{"formula": "Si(111) with a single hydrogen atom chemisorbed on each first-layer silicon atom", "case": "etch step (*Si)SiHCl2 → *SiH + SiCl2(g) (SiCl2 leaving), cell area 1.15 nm²", "xc": "r2SCAN+rVV10", "change in the cell's outward dipole (at the transition state, from the surface before the step) [e Å]": -0.09, "Hirshfeld charge of the reacting H atom (at the transition state) [e]": -0.06, "change in the cell's outward dipole (after the step, with any gaseous product gone, from the surface before the step) [e Å]": 0.16}